First-principles data

the gas-phase dissociative electron attachment e⁻ + LaCl2Br → LaCl2⁻ + Br was studied in PBE0-D3(BJ)//ωB97X-D3(BJ) (remark: not checked against measurements), where its thermochemical threshold energy at 0 K equals 3.51 eV.
anatase-type TiO2 containing 2 interstitial H and 2 Ti-site La for every 8 formula units (most stable of the configurations tested, unstressed) was studied in r2SCAN+rVV10 (remark: this method missed its lab check; the rutile cell is probably only metastable; the rutile cell is partly reconstructed; the anatase cell is partly reconstructed; these methods wrongly put other TiO2 phases below rutile), where its energy relative to the rutile phase equals -152.6 meV per formula unit.
The reaction Mo(CO)6 → Mo(CO)5* + CO at a full inhibitor layer of pivalic acid (bound by tBuCOOH + NH2* → C5H9O2* + NH3; 3.4 per nm²) on amorphous Si3N4 with 4.3 NH2 and 4.3 NH per nm² (1.16 nm² cell) was studied in HSE06-D3(BJ)//r2SCAN+rVV10 (remark: not checked against measurements; from a constrained structure, not a true saddle; its edge-sharing tetrahedra may be unusually reactive; one patch of a glass that a learned potential made; the slab has a lower form), where its transition-state energy (relative to the separated reactants) equals 5.93 eV, its activation barrier (from the adsorbed state) equals 6.32 eV and its shift of the transition-state energy by the inhibitor (inhibited less uninhibited surface, each at its best site) equals 5.44 eV.
Si on Al's site in alpha-Al2O3 (space group R-3c) (charge 0, spin 1/2, about C3 symmetry, nucleus: Al with 6 O at 1.85 to 1.97 Å, 3.14 Å from the atom with the most spin, mean of 3 alike) was studied in PBEsol on HSE06 geometries (remark: this charge is never the stable one), where its quadrupole coupling eQVzz/h of ²⁷Al equals 1.81 MHz and its net spin on the atom (in its Voronoi cell) equals 0.003 electrons.
Randomly located carbon vacancy defects (V_C) in CTa (space group Fm-3m, #225) (2.9 defects per 100 lattice sites, i.e. 6% of the C sublattice) was studied in PBEsol, where its density equals 14.6 g/cm³ and its volume change from the perfect crystal with as many sites (uncertain by 0.5 points or more) equals -0.4 %.
Within r2SCAN-D4//ωB97X-D3(BJ), the gas-phase dissociative ionization e⁻ + SiBr(OMe) → Si(OMe) + Br⁺ + 2 e⁻ (remark: not checked against measurements) is found to have a thermochemical threshold energy at 0 K of 15.79 eV.
Within r2SCAN + one-dimensional multiphonon theory with HSE06 coupling, interstitial B in monoclinic HfO2 (space group P21/c) (net spin 1 μB at charge +2 and 0 μB at charge +1, in a metastable form at charge +1) (remark: one charge is never the lowest (negative U); other routes probably dominate; near or past the s-wave limit, so it only shows fast capture; such values missed their lab check badly, and real capture can be far faster) is found to have a direct multiphonon capture cross-section at 300 K (electron capture at charge +2) of 5.4e-14 cm².
Within RPBE, W self-diffusion along the Σ17 (530)[001] symmetric tilt grain boundary in bcc W (remark: the same calculation in r2SCAN missed its lab check) is found to have a formation energy of the W vacancy of 1.39 eV and a formation energy of the W self-interstitial of 1.65 eV.